Simulation summary

Task: estimate the rev-vdW-DF2//r2SCAN+rVV10 result for the reaction MoF5* + H2 → MoHF4* + HF on TiN(111) with 1 ML of O in the next N positions and H on 1/3 of the O, holding the O-MoF5* left by O-H* + MoF6 → O-MoF5* + HF (in-plane cell area 0.93 nm²) (remark: not checked against measurements).
Answer: barrier height measured from the adsorbed state 1.54 eV, transition-state level, with the zero of energy at the separated reactants 1.43 eV, ΔEr for forming the adsorbed products from the non-interacting reactants 1.02 eV, ΔEr for non-interacting reactants going to non-interacting products 1.11 eV and energy of desorption of the volatile product 0.09 eV